Calculated properties

Compound  Space group  Case  Functional  Remark  Result
SrMgHfPt2  I-4m2  -  PET-OMAD-S (machine-learned potential)  without LO-TO splitting  maximum zone-center phonon frequency (no LO-TO splitting) 292 cm-1
HfGa₇  Fm3̄m, cubic  -  HSE06 hybrid DFT  -  density of states N(E) averaged over approximately EF ± 0.4 eV 0.380 states/eV per atom
Au2Zn2In  I4/mmm  Ge substituting for In, 1 in 5  PET-OMAD-S (machine-learned potential)  -  ΔE_sub 0.58 eV
TaW₃SSe₇  Cm, monoclinic  V_Se× defect (site 2 of 7), 24-atom cell  r2SCAN+rVV10  -  average outward relaxation of the first-neighbor shell around the defect -0.133 angstrom; maximum displacement of a host atom from its unrelaxed position 0.168 angstrom
ordered Ga₀.₇₅Al₀.₂₅As  P3m1, trigonal  V_Ga× defect (site 1 of 6), 48-atom cell, from the pure elements  PET-OMat-S+D3(BJ) (machine-learned potential)  -  ΔEf 3.10 eV
gamma-Nb₄N₃  I4/mmm, tetragonal  Mg_Nb defect (5-fold site), 12.5% Mg  r2SCAN+D3(BJ)  -  density of states N(E) averaged over approximately EF ± 0.4 eV 0.338 states/eV per atom
Si₅C₃  P3m1, trigonal  -  r2SCAN meta-GGA  -  calculated energy band gap 0.00 eV
SeS  P2₁2₁2₁, orthorhombic  -  r2SCAN-L  -  calculated width of the largest electronic gap close to EF 1.212 eV; calculated energy separation between the highest filled and lowest empty states 1.212 eV
Ag₃AsO₄  P4̄3n, cubic  Ti_As defect, 1 in 4  DFT (PBEsol)  -  ΔE_sub -4.00 eV
La₃RhAl₃Sn₂  P6̄2m, hexagonal  (101̄0)-oriented surface, 12.9 Å film  optPBE-vdW  -  E_vac − EF 3.18 eV
HfNbPd  P4/nmm  (100) surface, 6.8 Å film  DFT (PBEsol)  -  E_surf 2.43 J/m²
TiAlN  I4̄m2, tetragonal  -  HSEsol  doubtful: the average over energy may be far from the value at the Fermi level itself, and can even change the other way  density of states N(E) averaged over approximately EF ± 0.4 eV 0.401 states/eV per atom
Sc3Al2N5  R-3m  -  DFT-LDA  -  calculated width of the largest electronic gap close to EF 0.367 eV; calculated energy separation between the highest filled and lowest empty states 0.367 eV
ordered PtS₀.₇₅Te₁.₂₅  P3m1, trigonal  Se_Te defect (site 2 of 5), 1 in 20  r2SCAN+rVV10  -  density of states N(E) averaged over approximately EF ± 0.4 eV 0.331 states/eV per atom
Ca5Ge3H  I4/mcm  neutral Ge vacancy (9-fold site), 36-atom cell  r2SCAN meta-GGA  -  density of states N(E) averaged over approximately EF ± 0.4 eV 0.396 states/eV per atom
Rh₂Ir₅Pt  C222, orthorhombic  -  HSE06 hybrid DFT  -  polycrystalline longitudinal sound velocity 5.652 km s⁻¹; isotropic aggregate VS 3.264 km s⁻¹; elastic Debye temperature θD 448.0 K
Y₆NiBr₁₀  P1̄, triclinic  (001)-oriented surface, 8.3 Å film  HSE06 hybrid DFT  -  calculated direct band gap 1.372 eV
Sr₃CuPtO₆  C2/c, monoclinic  -  HSE12  not the ground state  calculated energy separation between the highest filled and lowest empty states 3.902 eV; highest spin magnetic moment among all atomic sites 0.749 Bohr magnetons
Sr₂MnO₃F  P4/nmm, tetragonal  (100)-oriented surface, 9.5 Å film  DFT (PBEsol)  not the ground state  E_vac − EF 2.50 eV
MgTi₄InC₂  P6̄m2, hexagonal  -  LAK  -  density of states N(E) averaged over approximately EF ± 0.4 eV 0.514 states/eV per atom
titanite-type CaGe₂O₅  C2/c, monoclinic  -  DD-RSH-CAM  -  calculated width of the largest electronic gap close to EF 6.503 eV; calculated energy separation between the highest filled and lowest empty states 6.503 eV
Sc₆FeSe₂  P6̄2m, hexagonal  -  DFT (PBEsol)  without LO-TO splitting  maximum zone-center phonon frequency (no LO-TO splitting) 278 cm-1
TiNi5  Cmmm  (010) surface, 10.5 Å film  DFT (PBEsol)  -  E_vac − EF 4.71 eV
Yb₂CoNi₃Si₄  C222, orthorhombic  -  r2SCAN meta-GGA  4f moments left out  density of states N(E) averaged over approximately EF ± 0.4 eV 0.511 states/eV per atom; spin polarization near EF 3.94 %; highest spin magnetic moment among all atomic sites 0.964 Bohr magnetons
MgZn₆O₇  Imm2, orthorhombic  Oᵢ× defect, 28-atom cell, from the pure elements  optB88-vdW  doubtful: it includes the strain energy of another functional's geometry  ΔEf 1.42 eV
Mn3N2  -  (101) film, about 11 Å thick, with Cd for the outermost Mn  HSE03  -  calculated energy band gap 0.00 eV
LaYAgZn  P4mm, tetragonal  V_Y× defect, 32-atom cell  HSEsol  -  density of states N(E) averaged over approximately EF ± 0.4 eV 0.703 states/eV per atom
In₆GaBi  P4/mmm, tetragonal  -  DFT (PBEsol)  -  volume 25.5 Å³ per atom
BeLa3LuS7  P63  Sb substituting for S (site 1 of 3), 1 in 14  r2SCAN meta-GGA  -  total magnetic moment per cell 1 Bohr magnetons; highest spin magnetic moment among all atomic sites 0.290 Bohr magnetons
ordered Cd₀.₄Zn₀.₆S₀.₈Se₀.₂  Imm2, orthorhombic  (100)-oriented surface, 5.9 Å film  DFT (PBEsol)  -  ionisation energy 5.73 eV
HfNb2C2  C2/m  Zr substituting for Hf, 1 in 7  HSE06 hybrid DFT  -  density of states N(E) averaged over approximately EF ± 0.4 eV 0.248 states/eV per atom
BS₂  P2₁/c, monoclinic  Te_S defect (site 2 of 4), 3.12% Te  r2SCAN+D3(BJ)  -  a 6.897 angstrom; lattice constant b 10.53 angstrom; lattice parameter c 7.782 angstrom; mean nearest-neighbor distance dNN of the dopant site 2.138 angstrom; per-atom volume change ΔV/V0 1.573 %